Simulation summary

Task: estimate the r2SCAN meta-GGA result for Cr$_{2}$MgCa$_{2}$O$_{7}$ (Cmc2$_{1}$).
Answer: net magnetic moment μ 0.33 Bohr magnetons per atom

Task: estimate the DFT (PBE) result for nickel.
Answer: net magnetic moment μ 0.63 Bohr magnetons per atom
Experiment gives it a saturation moment per atom of 0.6 μB (bulk).